Simulation summary

* PtSSe (space group P-3m1), substitutional Bi impurity at the Pt site, 1 out of 8: r2SCAN+rVV10 density of electronic states g(E) within roughly 0.4 eV on either side of the Fermi level 0.228 states/eV per atom
* NiCo2Ge2 (space group P3m1): optB88-vdW density of electronic states g(E) within roughly 0.4 eV on either side of the Fermi level 0.869 states/eV per atom